[r2SCAN+U] pyrophanite (MnTiO3) (R-3): net magnetic moment = 0.00 μB/atom
[r2SCAN meta-GGA] BaCuP2O7 (P-1): net magnetic moment = 0.00 μB/atom
[r2SCAN+U] orthorhombic silver nickel fluoride AgNiF3 (#63): net magnetic moment = 0.00 μB/atom
[r2SCAN+U] monoclinic lithium chromium chloride Li2CrCl4 (#15): net magnetic moment = 0.00 μB/atom
[r2SCAN+U] triclinic nickel(II) metavanadate (#2): net magnetic moment = 0.22 μB/atom
[r2SCAN+U] orthorhombic silver nickel aluminum fluoride Ag2NiAlF7 (#74): net magnetic moment = 0.00 μB/atom; vs experiment: saturation moment per atom = 0.00755 μB (spontaneous moment, extrapolated to 0 K, magnetisation)
[r2SCAN meta-GGA] cubic rubidium palladium fluoride RbPdF3 (#221): net magnetic moment = 0.00 μB/atom
[r2SCAN+U] monoclinic strontium manganese molybdenum oxide Sr2MnMoO6 (#14): net magnetic moment = 0.00 μB/atom